Simulation summary

## CsBr3 (R-3m), (11-20) surface, 12.8 Å film
r2SCAN+D3(BJ)-ATM+SOC results
electron affinity: 4.20 eV

## LaFI2 (P63/mmc), sheet, 4 layers
BLYP+D3(BJ) results
electron affinity: 3.54 eV

## CaRbCO3F (11-20) (P-6m2), 7.7 Å thick
r2SCAN+D3(BJ)-ATM results
electron affinity: 1.28 eV

## In4NP3 (P3m1), (11-20) surface, 6.0 Å film
GGA-PBEsol results
electron affinity: 4.41 eV

## HgZn2Te3 (Imm2), (010) surface, 6.6 Å film
HISS+SOC results
electron affinity: 3.37 eV

## HgSbTeI (Cm), (010) surface, 4.2 Å film
HISS results
electron affinity: 3.25 eV

## Ca2Cr3O8 (C2/m), (110) surface, 15.3 Å film
r²SCAN results
electron affinity: 4.65 eV

## Fr2AsOF5 (100) (I4mm), 6.4 Å thick
GGA-PBEsol results
electron affinity: 2.46 eV

## AuBa2P (11-20) (R3m), 9.1 Å thick
r²SCAN results
electron affinity: 1.94 eV

## Sn3Pb3SeTe5 (110) (P2/m), 11.6 Å thick
GGA-PBEsol results
electron affinity: 4.16 eV

## Rb2Au2SeTe (Amm2), (010) surface, 14.0 Å film
HSEsol results
remark: doubtful: the cells may differ in a second way, such as a distortion that only some of them made, so their differences needn't come from the stated change
electron affinity: 2.45 eV

## CaZnOS (calcium zinc oxysulfide) (P63mc), (11-20) facet, 9.3 Å thick
GGA-PBEsol results
electron affinity: 2.34 eV

## Ba2PoMnO6 (Fm-3m), (110) surface, 5.8 Å film
HSE results
remark: not the ground state
electron affinity: 2.92 eV

## GaInPSb (100) (Pmm2), 6.3 Å thick
sX-LDA results
electron affinity: 4.76 eV

## AgScTe2 (001) (P-421m), 18.2 Å thick
HISS+SOC results
electron affinity: 3.99 eV

## Ba5Se4Te (100) (Immm), 7.0 Å thick
r²SCAN results
electron affinity: 2.30 eV

## Ta2NiF12 (P-1), 2D form, 2 ML
LDA+U results
electron affinity: 5.11 eV

## Al2GaN3 (100) (C2/m), 12.3 Å thick
r2SCAN+D3(BJ) results
electron affinity: 2.29 eV

## In4HgAs4Se (11-20) (R3m), 6.5 Å thick
r²SCAN results
electron affinity: 4.32 eV

## Ag2SnS2Te (Cmc21), (100) surface, 18.4 Å film
HSE results
electron affinity: 4.15 eV

## Pb3TeO4I2 (010) (Amm2), 5.7 Å thick
HISS+SOC results
electron affinity: 4.24 eV

## CuTa2O6 (copper(II) tantalate) (P-1), (100) facet, 7.3 Å thick
HSEsol results
remark: not the ground state
electron affinity: 4.29 eV

## chalcopyrite SnCdSb2 (110), 13.8 Å thick
HSE results
electron affinity: 4.22 eV

## MoInO4 (P21/c), (001) surface, 7.3 Å film
HSE results
electron affinity: 4.44 eV